Computed values

Formula & Functional & Sn–C bond distance (reacting bond, first reactant) [Å] & Mayer bond order in reactant 1 of the Sn–C bond involved in the reaction & Hirshfeld charge q_Sn in reactant 1 [e] & d(H–O) of the reacting bond in the second reactant [Å] & Mayer bond order of the reacting H-O bond in the second reactant \\
\hline
the gas-phase protolysis Sn(CH3O)(CH3)3 + CH3OH → Sn(CH3O)2(CH3)2 + CH4 & ωB97X-D3(BJ) & 2.13 & 1.03 & 0.59 & 0.96 & 0.98 \\